tetragonal NiCu2Al(100) (#139), 3.5 Å thick layer / r2SCAN / surface formation energy: 1.98 J/m^2
tetragonal ordered ZnSn0.5Si0.5N2 (#82), bismuth incorporated on the tin sublattice (BiSn), 1/5 substitution / r2SCAN / substitution energy: 2.89 eV